First-principles data

Task: estimate the DFT (PBEsol) result for Ta2NbV3N6 [P-6].
Answer: density 9.279 g/cm³, mean distance to the nearest neighbour 1.972 Å, lattice constant a 5.039 Å, lattice constant c 5.630 Å, mean distance from Ta to its 6 nearest neighbours 2.117 Å and mean distance from Nb to its 6 nearest neighbours 2.156 Å

Task: estimate the r2SCAN meta-GGA result for Mn substituting for Fe in Fe2B [I4/mcm] (25% Mn).
Answer: density of states within about 0.4 eV of the Fermi level 0.513 states/eV per atom, spin polarisation near the Fermi level -25.93 %, net spin moment of the cell 9.71 μB and largest spin moment on one atom 2.805 μB

Task: estimate the rev-vdW-DF2 result for a two-dimensional crystal of GeBiSbTe4 [Pm] (1 layer).
Answer: calculated smallest direct gap 0.583 eV
Measurements on bulk GeBiSbTe4 (trigonal, R-3m) find a band gap of 0.2 eV.

Task: estimate the DFT (PBEsol) result for a MnP-type NiSi(100) slab [Pnma, No. 62] (7.7 Å film).
Answer: surface energy 2.4 J/m²

Q: What does PBE+D3(BJ) give for a sheet of NbWS4 [Cm] (2 layers)?
A: The density of states within about 0.2 eV of the Fermi level is 0.459 states/eV per atom.

Task: estimate the MACE-MPA-0+D3(BJ) (machine-learned potential) result for Ga6As2Sb3P [Cm].
Answer: formation energy -0.2 eV per atom

Task: estimate the r2SCAN+D3(BJ) result for Pb substituting for In (next to 1 In and 3 Te) in In2TeSe [P63mc] (1 in 16).
Answer: substitution energy 1.2 eV

Q: What does HSEsol give for a (0001)-oriented surface of 4H diamond (C) [P6<sub>3</sub>/mmc, No. 194] (8.3 Å film, hydrogen-capped)?
A: The electron affinity is 0.7 eV.